Simulation summary

Zr2Hf4CN5 in Cm / rSCAN / DOS within ~0.4 eV of EF: 0.266 states/eV per atom
C36 Laves phase Co2Nb / DFT (LDA) / DOS within ~0.4 eV of EF: 1.508 states/eV per atom
Hf5NbN6 in C2/m, +1% uniaxial strain along [100] / DFT-PBEsol / DOS within ~0.4 eV of EF: 0.314 states/eV per atom / E(ε) − E(0): 1.409 meV per atom / uniaxial stress (tension positive): 4.229 GPa
Pd4SnTe5Se5 in P3m1, -1.5% uniaxial strain parallel to [1-100] / rev-vdW-DF2 / DOS within ~0.4 eV of EF: 0.498 states/eV per atom / E(ε) − E(0): 1.055 meV per atom / uniaxial stress (tension positive): -0.835 GPa
CoWSi in Amm2, +0.8% uniaxial strain parallel to [010] / rSCAN / DOS within ~0.4 eV of EF: 0.555 states/eV per atom
Hf2Ta3WC6 in Cm / DFT-PBE / DOS within ~0.4 eV of EF: 0.316 states/eV per atom
VTi3Si8 in Amm2, -1.6% (001) biaxial strain / RPBE / DOS within ~0.4 eV of EF: 0.372 states/eV per atom
CoIr7Ti4 in C2/m, under 2.5 GPa / DFT-PBE / DOS within ~0.4 eV of EF: 1.215 states/eV per atom
MoNb3S8 in Cm, -2.4% (100) biaxial strain / DFT-PBE / DOS within ~0.4 eV of EF: 0.502 states/eV per atom
ZrTa5C3Si3 in Cm / DFT-PBE / DOS within ~0.4 eV of EF: 0.403 states/eV per atom
ZrCd2 in P63/mmc, on the lattice of TiCd2 / optB88-vdW (remark: doubtful) / DOS within ~0.4 eV of EF: 1.067 states/eV per atom
Mo2Zr2C3Si in P6_3mc, ε = -3% along [0001], all other strain components zero / DFT-r2SCAN / DOS within ~0.4 eV of EF: 0.335 states/eV per atom / E(ε) − E(0): 14.26 meV per atom / uniaxial stress (tension positive): -12.05 GPa
Ga4InAuSe8 in F-43m / revPBE / DOS within ~0.4 eV of EF: 0.064 states/eV per atom
Ga2PBr in P3m1, with the lattice vectors of Ga2PCl / MS2 / DOS within ~0.4 eV of EF: 0.149 states/eV per atom
TaW2ReSe8 in Pmm2, -0.8% uniaxial strain along [001] / PBE+D3(BJ) / DOS within ~0.4 eV of EF: 0.377 states/eV per atom / spin polarization near EF: 4.68 % / E(ε) − E(0): 0.552 meV per atom / uniaxial stress (tension positive): -1.196 GPa
Co8NbTi3 in R3m / DFT-PBEsol / DOS within ~0.4 eV of EF: 1.411 states/eV per atom
Mo6BaS8 in R-3, -1.5% (0001) biaxial strain / DFT-PBEsol / DOS within ~0.4 eV of EF: 0.521 states/eV per atom / E(ε) − E(0): 3.531 meV per atom / direction-averaged in-plane stress σip (positive for tension): -2.182 GPa
ReMo2ZrS8 in P3m1 / DFT-r2SCAN (remark: doubtful) / DOS within ~0.4 eV of EF: 0.265 states/eV per atom
WHf3O8 in P-4m2 / DFT-r2SCAN / DOS within ~0.4 eV of EF: 0.298 states/eV per atom
Sn6CuAu2Pd3 in P-3m1 / DFT-PBE / DOS within ~0.4 eV of EF: 0.403 states/eV per atom
W3NbS7Se in P3m1 / rev-vdW-DF2 / DOS within ~0.4 eV of EF: 0.213 states/eV per atom
Pu2C3-type La2C3, -1.5% uniaxial strain parallel to [111] / DFT (LDA) (remark: doubtful: the cells may differ in a second way, such as a distortion that only some of them made, so their differences needn't come from the stated change) / DOS within ~0.4 eV of EF: 0.587 states/eV per atom
MnFeNi2 in Pmmm, -2% biaxial strain in the (001) plane / AM05 / DOS within ~0.4 eV of EF: 0.986 states/eV per atom / maximum site-projected spin moment: 2.757 Bohr magnetons
Fe7Pt8Pd in Cmmm / AM05 / DOS within ~0.4 eV of EF: 0.821 states/eV per atom / spin polarization near EF: -32.94 % / maximum site-projected spin moment: 3.000 Bohr magnetons